Computed values

Q: What does r²SCAN give for Pd7Zn [I4/mmm]?
A: The mean atoms-in-molecules (AIM) basin volume for Pd is 15.2 Å3 and the mean atoms-in-molecules (AIM) basin volume for Zn is 10.9 Å3.

Task: estimate the r2SCAN+U result for Ba5Cr5O14 [C2/m].
Answer: mean atoms-in-molecules (AIM) basin volume for Ba 22.4 Å3, mean atoms-in-molecules (AIM) basin volume for Cr 7.7 Å3 and mean atoms-in-molecules (AIM) basin volume for O 13.6 Å3

Task: estimate the r2SCAN+rVV10 result for manganese indium gallium sulfide (MnInGaS₄) [R3m].
Answer: mean atoms-in-molecules (AIM) basin volume for Mn 13.4 Å3, mean atoms-in-molecules (AIM) basin volume for In 14.9 Å3, mean atoms-in-molecules (AIM) basin volume for Ga 13.2 Å3 and mean atoms-in-molecules (AIM) basin volume for S 27.4 Å3

Q: What does r2SCAN+rVV10 give for the Ba-Ni-Rh-Zn compound Ba₄NiRhZn₂ [P6̄m2]?
A: The mean atoms-in-molecules (AIM) basin volume for Ba is 46.3 Å3, the mean atoms-in-molecules (AIM) basin volume for Ni is 25.1 Å3, the mean atoms-in-molecules (AIM) basin volume for Rh is 30.0 Å3 and the mean atoms-in-molecules (AIM) basin volume for Zn is 22.1 Å3.

Q: What does r²SCAN give for CrMn2Zn [P4/mmm]?
A: The mean atoms-in-molecules (AIM) basin volume for Cr is 13.8 Å3, the mean atoms-in-molecules (AIM) basin volume for Mn is 13.8 Å3 and the mean atoms-in-molecules (AIM) basin volume for Zn is 15.2 Å3.

Task: estimate the r²SCAN result for thulium ruthenium silicide (TmRu₂Si₂) [I4/mmm].
Answer: mean atoms-in-molecules (AIM) basin volume for Tm 14.9 Å3, mean atoms-in-molecules (AIM) basin volume for Ru 19.4 Å3 and mean atoms-in-molecules (AIM) basin volume for Si 13.7 Å3

Q: What does r2SCAN+rVV10 give for CsSbH₂Cl₈ [P1̄]?
A: The mean atoms-in-molecules (AIM) basin volume for Cs is 36.6 Å3, the mean atoms-in-molecules (AIM) basin volume for Sb is 12.2 Å3, the mean atoms-in-molecules (AIM) basin volume for H is 3.9 Å3 and the mean atoms-in-molecules (AIM) basin volume for Cl is 31.1 Å3.

Q: What does r²SCAN give for Hf₄AlC₂Sb [P6̄m2]?
A: The mean atoms-in-molecules (AIM) basin volume for Hf is 13.9 Å3, the mean atoms-in-molecules (AIM) basin volume for Al is 24.6 Å3, the mean atoms-in-molecules (AIM) basin volume for C is 14.2 Å3 and the mean atoms-in-molecules (AIM) basin volume for Sb is 26.8 Å3.